First-principles data

amorphous SiO2 with 4.1 OH per nm², reaction MoOF4 → MoOF3* + F* at a full inhibitor layer of bis(dimethylamino)dimethylsilane (bound by SiMe2(NMe2)2 + H* → SiC4H12N* + C2H7N; 2.1 per nm²), less one molecule per cell,, 1.45 nm² cell, gas at 10 Pa by transition-state theory on optB88-vdW//r2SCAN+rVV10 (remark: not checked against measurements; one patch of a glass that a learned potential made; the product can fall back, so it assumes a further step that takes 1 s; the reference layer relaxed to a lower form; the slab has a lower form; with estimated vibrations) => log10 of the net rate per site in s⁻¹ at 250 °C, ignoring competing reactions -9.6, log10 of the net rate per site in s⁻¹ at 400 °C, ignoring competing reactions -7.7, log10 of the net rate per site in s⁻¹ at 550 °C, ignoring competing reactions -8.2